Computed values

According to DFT-HSE06, Ti6C5O in C2/m has an electronic density of states near the Fermi level (within about 0.4 eV) of 0.212 states/eV per atom.

According to MACE-MPA-0 (machine-learned potential), CoPd4Al5 in P4/mmm has an elastic stiffness c44 of 83.47 GPa, a Poisson's ratio from the Hill-averaged bulk and shear moduli of 0.353, a polycrystalline P-wave velocity of 5.548 km s⁻¹, a shear sound speed (polycrystalline) of 2.647 km s⁻¹ and a Debye temperature from elastic constants of 369.7 K.

At the rev-vdW-DF2 level, the (100) surface of Pt4Pd4Bi in I4/mmm (4.2 Å film) shows a computed band gap E_g of 0.00 eV.

According to r2SCAN+rVV10, zinc incorporated on the arsenic sublattice in Sc2CoAs in Amm2 (sublattice concentration 1/6) has an electronic density of states near the Fermi level (within about 0.4 eV) of 0.610 states/eV per atom.

According to sX-LDA, Ge3Si(0 1 0) in P21/m (H-passivated thin film, t = 11.8 Å) has a computed minimum vertical band gap of 1.379 eV.

At the DFT-HSE06 level, Ni2Cu7(10-10) in P-31m (slab thickness = 11.2 Å) shows an electronic density of states near the Fermi level (within about 0.2 eV) of 0.399 states/eV per atom.

At the GLLB-SC level, Mg6SSe5 in C2/m (remark: doubtful) shows an electron effective mass of 0.34 m_e.

According to HISS, gold incorporated on the ruthenium sublattice in RuFeIrSi in F-43m (doped with 25% gold) has an electronic density of states near the Fermi level (within about 0.4 eV) of 0.264 states/eV per atom, a near-E_F spin polarization of 24.07 %, a total magnetic moment per cell of 19.01 μ_B and a largest atomic spin magnetic moment of 3.587 μ_B.

According to HISS, Mg3Y3IrPt2(10-10) in P-62m (slab thickness = 6.3 Å) (remark: doubtful: it includes the strain energy of another functional's geometry) has an E_surf of 1.24 J m⁻².

According to DFT-PBEsol, a slab cut parallel to the (001) plane of ZrMnGe (~14 Å thick, indexed on the ordered crystal's axes, outermost Zr replaced by Hf) has a nearest-neighbor distance averaged over all atoms of 2.542 Å, an out-of-plane distance between the outermost atoms of 10.41 Å and a nearest-neighbour distance from a substitution site to the rest of the slab of 2.660 Å.

According to DFT-r2SCAN, Se substituting for N in CrMo2CN2 in P-6m2 (1 in 8) (remark: doubtful: the cells may be in different spin or electronic states, so their differences needn't come from the stated change) has a cell length a of 2.933 Å, a lattice parameter c of 8.413 Å and an atomic volume change ΔΩ/Ω_0 of 9.909 %.

According to r2SCAN+D3(BJ), Sc5Ag4Al(1 1 0) in P4/mmm (slab thickness = 9.6 Å) has an electronic density of states near the Fermi level (within about 0.2 eV) of 0.883 states/eV per atom.